Computed values

CuAgCdSnS4 [I-4, #82] / r2SCAN / ρ 4.836 g/cc / average nearest-neighbor distance ⟨d_NN⟩ 2.377 Å / a-axis length 5.720 Å / unit cell dimension c 11.14 Å / average distance from the Cd site to its 4 nearest neighbors 2.562 Å
SnPSe [Immm, #71] / r2SCAN / ρ 4.426 g/cc / average nearest-neighbor distance ⟨d_NN⟩ 2.459 Å / a-axis length 4.129 Å / lattice parameter b 5.704 Å / unit cell dimension c 14.57 Å / average distance from the Sn site to its 8 nearest neighbors 3.248 Å
MgZrCd [P4/nmm] / r2SCAN / ρ 5.820 g/cc / average nearest-neighbor distance ⟨d_NN⟩ 3.038 Å / a-axis length 3.201 Å / unit cell dimension c 12.69 Å / average distance from the Cd site to its 12 nearest neighbors 3.111 Å
Sb4S5 [P2_1, #4] / r2SCAN+D3(BJ) / ρ 4.081 g/cc / average nearest-neighbor distance ⟨d_NN⟩ 2.442 Å / a-axis length 6.880 Å / lattice parameter b 11.94 Å / unit cell dimension c 7.085 Å / angle β between the conventional lattice vectors a and c 115.2 °
ordered Sr0.5Ca0.5Br2 [Cmmm, #65] / r2SCAN / ρ 3.396 g/cc / average nearest-neighbor distance ⟨d_NN⟩ 2.929 Å / a-axis length 9.849 Å / lattice parameter b 9.863 Å / unit cell dimension c 4.503 Å / average distance from the Br site to its 3 nearest neighbors 2.979 Å
3R-MoTe2 / r2SCAN+rVV10 / ρ 7.527 g/cc / average nearest-neighbor distance ⟨d_NN⟩ 2.721 Å / a-axis length 3.546 Å / unit cell dimension c 21.34 Å / average distance from the Te site to its 3 nearest neighbors 2.721 Å; vs observed: MoTe2 (P63/mmc): density = 7.7 g/cm³
ordered BeMgS0.5Te1.5 [Pmm2, #25] / HSE06 / ρ 3.995 g/cc / average nearest-neighbor distance ⟨d_NN⟩ 2.482 Å / a-axis length 4.058 Å / lattice parameter b 4.120 Å / unit cell dimension c 11.97 Å / average distance from the Mg site to its 4 nearest neighbors 2.670 Å
InGa3P4 [Pmm2] / r2SCAN / ρ 4.318 g/cc / average nearest-neighbor distance ⟨d_NN⟩ 2.384 Å / a-axis length 3.927 Å / lattice parameter b 7.877 Å / unit cell dimension c 5.568 Å / average distance from the P site to its 4 nearest neighbors 2.411 Å
Cd7ZnTe8 [P3m1] / r2SCAN / ρ 5.644 g/cc / average nearest-neighbor distance ⟨d_NN⟩ 2.803 Å / a-axis length 4.589 Å / unit cell dimension c 30.21 Å / average distance from the Te site to its 4 nearest neighbors 2.818 Å
NbNi6Si [P-6m2, #187] / r2SCAN / ρ 8.732 g/cc / average nearest-neighbor distance ⟨d_NN⟩ 2.476 Å / a-axis length 5.030 Å / unit cell dimension c 4.107 Å / average distance from the Si site to its 12 nearest neighbors 2.512 Å
Sr3AlIn2 [P4/mmm] / r2SCAN / ρ 4.420 g/cc / average nearest-neighbor distance ⟨d_NN⟩ 3.469 Å / a-axis length 3.996 Å / unit cell dimension c 12.22 Å / average distance from the Al site to its 14 nearest neighbors 3.675 Å
ScLiTe2 [R3m] / HSE06 / ρ 4.463 g/cc / average nearest-neighbor distance ⟨d_NN⟩ 2.789 Å / a-axis length 4.178 Å / unit cell dimension c 22.68 Å / average distance from the Li site to its 5 nearest neighbors 2.895 Å
chalcopyrite MgGeAs2 / r2SCAN / ρ 4.158 g/cc / average nearest-neighbor distance ⟨d_NN⟩ 2.482 Å / a-axis length 5.957 Å / unit cell dimension c 11.11 Å / mean nearest-neighbour (NN) distance of arsenic for a coordination number of 4 2.525 Å
ZrMoTi2Si4 [Pm, #6] / r2SCAN / ρ 5.374 g/cc / average nearest-neighbor distance ⟨d_NN⟩ 2.496 Å / a-axis length 5.052 Å / lattice parameter b 3.695 Å / unit cell dimension c 6.544 Å / angle β between the conventional lattice vectors a and c 91.38 °
LuWN3 [P2_1/m, #11] / PBEsol / ρ 9.125 g/cc / average nearest-neighbor distance ⟨d_NN⟩ 1.950 Å / a-axis length 5.613 Å / lattice parameter b 3.461 Å / unit cell dimension c 7.740 Å / angle β between the conventional lattice vectors a and c 104.0 °
Y2CrN3 [C2/m, #12] / PBEsol / ρ 5.972 g/cc / average nearest-neighbor distance ⟨d_NN⟩ 2.170 Å / a-axis length 14.17 Å / lattice parameter b 3.327 Å / unit cell dimension c 3.296 Å / angle β between the conventional lattice vectors a and c 103.4 °
HfReSn2S8 [C2/m, #12] / r2SCAN / ρ 5.161 g/cc / average nearest-neighbor distance ⟨d_NN⟩ 2.461 Å / a-axis length 12.59 Å / lattice parameter b 7.451 Å / unit cell dimension c 7.008 Å / angle β between the conventional lattice vectors a and c 122.8 °
WAg5 [R32, #155] / r2SCAN / ρ 11.88 g/cc / average nearest-neighbor distance ⟨d_NN⟩ 2.836 Å / a-axis length 4.920 Å / unit cell dimension c 14.47 Å / average distance from the Ag site to its 12 nearest neighbors 2.879 Å
SrZnIn2Sn [I4mm, #107] / r2SCAN / ρ 6.260 g/cc / average nearest-neighbor distance ⟨d_NN⟩ 2.863 Å / a-axis length 4.785 Å / unit cell dimension c 11.62 Å / average distance from the Zn site to its 5 nearest neighbors 2.721 Å
Hf4AlPb [I422, #97] / r2SCAN / ρ 12.19 g/cc / average nearest-neighbor distance ⟨d_NN⟩ 2.845 Å / mean nearest-neighbour (NN) distance of lead for a coordination number of 10 2.910 Å / mean nearest-neighbour (NN) distance of aluminum for a coordination number of 10 2.910 Å
Sn3SeS5 [R3, #146] / r2SCAN+D3(BJ) / ρ 4.656 g/cc / average nearest-neighbor distance ⟨d_NN⟩ 2.581 Å / a-axis length 6.384 Å / unit cell dimension c 18.05 Å / average distance from the Sn site to its 6 nearest neighbors 2.593 Å
Mg2ScAu [F-43m] / r2SCAN / ρ 6.299 g/cc / average nearest-neighbor distance ⟨d_NN⟩ 2.919 Å / a-axis length 6.741 Å / average distance from the Au site to its 8 nearest neighbors 2.919 Å
AgRhSe2 [R-3m] / r2SCAN / ρ 7.876 g/cc / average nearest-neighbor distance ⟨d_NN⟩ 2.609 Å / a-axis length 3.678 Å / average distance from the Ag site to its 6 nearest neighbors 2.900 Å
CaWSe2O2 [I4_1, #80] / PBEsol / ρ 5.868 g/cc / average nearest-neighbor distance ⟨d_NN⟩ 2.129 Å / a-axis length 6.138 Å / unit cell dimension c 12.44 Å / average nearest-neighbor distance for oxygen atoms 1.787 Å / average nearest-neighbor distance for selenium atoms 2.560 Å